formula, symmetry, system, functional, remark, result
"P42/nmc-phase ZrO2 with 3.12% Y and 3.12% Ga cation substitution, compensated by vacancies on 1.56% of the O sites", -, "no applied stress, one SQS realization with cell contents Zr30YGaO63", HSE06 hybrid DFT, not checked against measurements, "min(a_pc, b_pc, c_pc) 5.079 Å; intermediate pseudocubic lattice parameter 5.083 Å; largest pseudocubic lattice parameter 5.189 Å"
isolated slab with 6 metal-atom layers built from bulk ferroelectric Pca21 Hf0.5Zr0.5O2 in the (100) orientation, -, "polar axis along c, alternating Hf and Zr planes, 4 H2O adsorbed per 26 Å² surface cell on each side", r2SCAN+rVV10, not checked against measurements, interlayer relaxation between cation layers 1 and 2 relative to the bulk (numbered from the positive polar surface) 0.0 %; interlayer relaxation between cation layers 2 and 3 relative to the bulk (numbered from the positive polar surface) -0.1 %; interlayer relaxation between cation layers 3 and 4 relative to the bulk (numbered from the positive polar surface) 0.0 %; interlayer relaxation between cation layers 4 and 5 relative to the bulk (numbered from the positive polar surface) -0.1 %; interlayer relaxation between cation layers 5 and 6 relative to the bulk (numbered from the positive polar surface) 0.1 %
nickel monoaluminide, "Pm-3m, No. 221", "titanium on a nickel site at an antiphase domain boundary lying on (112), one half-crystal displaced by 1/2[11-1] relative to the other", r2SCAN meta-GGA, -, "net atomic charge of Ti from Bader analysis, site nearest the fault plane 1.08 e; nearest-neighbour distance of Ti at the site closest to the fault plane 2.456 Å; titanium Bader net charge away from the fault (bulk-like site) 0.84 e; distance between Ti and its closest neighboring atom, far from the fault 2.585 Å; relaxation volume far from the fault 9.5 Å^3"
gaseous Si2H3⁺, -, "singlet, cation of: disilenyl radical", ωB97X-D3(BJ), -, r(Si-Si) 2.265 Å; minimum bond length d_min(Si–H) 1.477 Å
α-Al2O3, R-3c, "Cl on O's site next to N on O's site, charge 0, atom: Cl with 4 Al at 2.10 to 2.28 Å, 1 N at 2.67 Å and 5 O at 2.69 to 2.73 Å, part of the defect", r2SCAN ΔSCF, "such values missed their lab check, which had only other elements", "Cl 2p BE shift referenced to the chlorine-on-oxygen defect with charge +1 -0.70 eV; initial-state component of the Cl 2p XPS chemical shift, referenced to chlorine substituting for oxygen in the +1 charge state -0.67 eV; final-state screening term in ΔE_B(Cl 2p) relative to Cl_O(q = +1) -0.03 eV"
elemental ruthenium, "P63/mmc, No. 194", "free-standing (0001) slab, 1.71 nm thick,, 8 atomic planes, ordered array of 7.9 N adatoms per nm² on the upper surface", r2SCAN meta-GGA, this method missed its lab check on elements' work functions, (Φ_top + Φ_bottom)/2 5.45 eV
bare tungsten(110), -, "reaction Ru(EtCp)2 → C14H17Ru* + H* (by C-H scission; Ru(EtCp)2 = bis(ethylcyclopentadienyl)ruthenium) at a full inhibitor layer of butanal (bound by butanal → C4H7O* + ½ H2; 4.0 per nm²), 1.48 nm² supercell", optB88-vdW//r2SCAN+rVV10, not checked against measurements, "transition-state energy referenced to the reactants at infinite separation 1.53 eV; activation barrier relative to the adsorbed state 2.41 eV; inhibitor-induced shift in transition-state energy (inhibited minus uninhibited surface, each at its best site) 4.65 eV; ΔE, separated reactants → adsorbed products 0.83 eV"
amorphous phase of In-Ga-Zn-O with 1:3:2 cation stoichiometry, -, "O atom (neighbours Ga at 1.80 Å (which has 3 O), Zn at 1.92 Å (4 O), Ga at 1.95 Å (5 O); 2.48 Å from the defect) at an O vacancy (charge +1; the missing O was bonded to 2 In, 1 Ga and 1 Zn; nearest metals In at 1.7 Å, Ga at 1.8 Å, Zn at 2.6 Å, In at 2.6 Å and Ga at 3.7 Å)", LAK on r2SCAN geometries, a learned potential made the glass; this form is never the stable one in HSE06, integrated s spin density within the atom's PAW sphere 0.003 electrons; p component of the local spin magnetization in the PAW sphere 0.067 electrons
gaseous WF5(OiPr), -, name: pentafluoro(isopropoxo)tungsten, B2GP-PLYP-D3(BJ)//ωB97X-D3(BJ), not checked against measurements; the ion is at best metastable, adiabatic ionization energy (AIE) 10.69 eV
a free-standing (210) film of 5 cation layers cut from antipolar orthorhombic (Pbca) ZrO2, -, "indexed on a 10.1 × 5.3 × 5.1 Å cell, bare", r2SCAN+rVV10, not checked against measurements, tensile (+) or compressive (−) surface stress along the cell's 5.08 Å axis -1.69 N/m; tension-positive surface stress at right angles to the cell's 5.08 Å side 3.53 N/m; absolute shear surface stress along the 5.08 Å lattice vector 0.00 N/m
"metal–insulator–metal stack of a-Al2O3 between TaN(001) electrodes, with 4.8 more O atoms per nm²", -, at interface 2, DFT (PBEsol), one small model of the interface; the same calculation in HSE06 failed its lab check, "electron barrier height Φ_B,n at the electrode/oxide interface 1.29 eV"
the reaction Cu(iPr-amd)* → Cu* + iPr-amd* on Al-terminated θ-CuAl2(001) precovered with 21.9 Cu per nm², -, "1.83 nm² cell, iPr-amd: N,N'-diisopropylacetamidinate", harmonic transition-state theory on RPBE//rev-vdW-DF2, "the saddle has no imaginary mode on a rigid slab; the surface itself rearranges; counts from the reactant's rearranged layer; the layer is metastable; may be too fast, as any rise to the separated fragments isn't counted", log10 of the reactive sticking coefficient at 300 °C 0.0
Sc4Ir7Si6, "Im-3m, No. 229", structure optimized with r2SCAN, HSE06 hybrid DFT, -, v_F (Fermi-surface average) 4.16 ×10⁵ m/s
"TiN (100), bare", -, "reaction MoO2Cl2 → MoO2Cl* + Cl* at a full inhibitor layer of butylamine (bound by BuNH2 → C4H10N* + ½ H2; 5.6 per nm²), 1.78 nm² supercell", r2SCAN+rVV10, "not checked against measurements; from a constrained structure, not a true saddle; the inhibitors move aside, over an unknown barrier; the top may be a constrained point on the way into the layer", "transition-state energy referenced to the reactants at infinite separation -0.45 eV; inhibitor-induced shift in transition-state energy (inhibited minus uninhibited surface, each at its best site) 3.51 eV"
gaseous CaH2⁻, -, "doublet, anion of: calcium dihydride", ωB97X-D3(BJ), -, Ca(center)–H(ligand) distance 2.100 Å; ∠H–Ca–H 119 degrees
reaction Hf(N(CH3)2)2(NH)* → Hf(N(CH3)2)2N* + H* on Hf/N-terminated HfN(100), -, -, r2SCAN+rVV10//rev-vdW-DF2, this method puts whole depositions too far uphill; the program warned about an electronic state, Δ_rE for separately adsorbed species -0.19 eV
the third intermediate in the aqueous cleavage of the Sn-O bond of Sn(OH)3-OSn(OH)3 (a cluster model of SnO2) by HF2⁻, -, "1 further explicit water, etchant at 1 mol/L, a path on which the metal first binds the new group; at this point: with the bond whole and a new group other than water on the metal", ωB97M-V/SMD//B3LYP-D4, -, Wiberg bond index (WBI) for the Sn-O bond to the departing group 0.42; IAO atomic charge at the Sn centre 2.03 e; q_IAO(leaving O) -0.87 e
Ge, Fd-3m, coherent twin boundary on (111), LDA on r2SCAN geometries, not checked against measurements, fault energy per unit area 31.7 mJ/m²
TiCl4 on the bare aluminum (111) surface, -, "adsorbed as the whole molecule, 0.91 per square nanometre", r2SCAN+rVV10, some Bader basins are ill defined, "q_ads (Bader, net) -1.38 e"
reaction SiHCl* → SiCl* + H* on Si-terminated ZrSi2(021) (axes c < a < b), -, -, rev-vdW-DF2, "this method missed its lab check; the barrier may be too low, as DFT didn't follow the whole path", "E_TS − E_IS, with the adsorbed reactant as initial state 0.14 eV"
W(CO)6 adsorbed on the bare a-InGaZnO4 surface (a = amorphous), -, "adsorbed as the whole molecule, 0.86 per square nanometre", r2SCAN+rVV10, "one small patch, and a learned potential made the glass; a bond of the surface opens", surface deformation energy 3.84 eV; energy cost of distorting the adsorbate from its free geometry to its adsorbed geometry 2.37 eV; adsorbate-surface interaction energy E_int at the adsorbed geometry -7.61 eV; change in nonlocal dispersion energy on adsorption -0.70 eV
aluminium arsenide, -, "V_Al, most stable geometry for each charge state", HSE06 hybrid DFT, the same atoms are lower as another defect; the spin is unsure; not checked against measurements, "V_rel (q = +1, E_F = VBM) 5.6 Å^3; defect relaxation volume in charge state +1 at E_F = E_CBM 2.2 Å^3; biaxial strain coefficient of the defect formation energy ((001) plane, tensile positive), lowest value over all orientations, charge state +1, Fermi energy at the valence-band edge -51 meV/%; max. slope of formation energy vs. (001) biaxial tensile strain across orientational variants of the defect, q = +1, E_F = VBM -16 meV/%; minimum ∂E_form/∂ε over orientations, uniaxial tension along [110] with lateral relaxation, charge state +1, Fermi level at E_v -25 meV/%; max ∂E_form/∂ε for [110] uniaxial stress, tension positive, maximum taken over orientations, charge state q = +1, ε_F = VBM -8 meV/%"
wz-AlN with a cation-site Dy concentration of 4.17%, -, "no applied stress, one SQS realization with cell contents Al46Dy2N48", r2SCAN meta-GGA, the same calculation in r2SCAN+rVV10 missed its lab check, high-frequency dielectric constant perpendicular to the c axis 4.33; optical dielectric constant along the c-axis 4.50
titanium trialuminide, "I4/mmm, No. 139", "Ti_Al, 4d Wyckoff site of Al, TiAl3 structure type, Pearson symbol tI8", r2SCAN + dilute-defect thermodynamics, not checked against measurements, low-temperature effective formation energy at exact stoichiometry 1.81 eV
"Si(100)-(2×1), with one H on each dimer atom", -, "etch step (*Si)2(*SiH)Si(CH3) + HCl(g) → (*Si)2SiCl(CH3) + *SiH2 (HCl breaking the Si-Si dimer bond), 1.18 nm² cell", HSE06-D3(BJ)//r2SCAN+rVV10 with a ωB97M-V cluster correction, r2SCAN+rVV10 missed its lab check on barriers, E_a (from the adsorbed state) 1.42 eV; ΔE‡ measured from the separated reactants 1.28 eV; activation energy of the reverse reaction 2.10 eV; ΔE‡_overall (maximum of E_j − E_i with state j after state i) 1.42 eV
amorphous W4N with one W atom replaced by Cu, -, average over sites, r2SCAN meta-GGA, not checked against measurements; a learned potential made the glass, substitution energy relative to bulk Cu and bulk W 0.59 eV
SrAg2Si2, "I4/mmm, No. 139", -, LAK, not checked against measurements, "S_F, summed over both spins 19.8 Å⁻²; v_F (Fermi-surface average) 8.94 ×10⁵ m/s; N(E_F) 0.280 states/(eV atom)"
W_i within the layer of freestanding monolayer WS2 (2H phase) under a biaxial tensile strain of 4%, -, -, r2SCAN+rVV10, such values missed their lab check, E(+/0) - E_VBM -0.12 eV; E_CBM - E(+/0) 1.14 eV; position of the +1/0 defect transition level relative to E_vac -5.81 eV
dinickel silicide, "Pnma, No. 62", "Ti_Ni, Ni (4c), 1NN: Si, 2.32 Å", r2SCAN meta-GGA, -, defect relaxation volume (192-site supercell) 8.1 Å^3; d_min(defect–Si) 2.52 Å; Bader net charge of the titanium atom forming the defect 1.39 e
gas-phase dissociation AsEt3 → AsEt2 + C2H5, -, -, r2SCAN-D4//ωB97X-D3(BJ), not checked against measurements, bond dissociation energy D_0 2.38 eV
"phosphorus-doped penta-PdSe2 monolayer, phosphorus on the selenium site, free-standing", -, -, HSE06 hybrid DFT, -, stable charge state at midgap Fermi level 0.00 e; maximum stable defect charge q_max 1 e; lowest stable charge state -1 e
A-lanthanum sesquioxide, -, "(Ge_La + V_O) complex, most stable geometry for each charge state", HSE06 hybrid DFT, not checked against measurements, "V_rel (q = +1, E_F = VBM) 1.4 Å^3; defect relaxation volume in charge state +1 at E_F = E_CBM 2.2 Å^3; dΔE_f/dε for (001) in-plane biaxial strain (positive in tension), q = +1, ε_F = 0 at the VBM 184 meV/%; minimum ∂E_form/∂ε over orientations, uniaxial tension along [100] with lateral relaxation, charge state +1, Fermi level at E_v 23 meV/%; max ∂E_form/∂ε for [100] uniaxial stress, tension positive, maximum taken over orientations, charge state q = +1, ε_F = VBM 47 meV/%"